First-principles data

[DFT (r2SCAN)] TbNi2As2 [I4/mmm] (remark: 4f moments left out): magnetization M = 0.00 μB/atom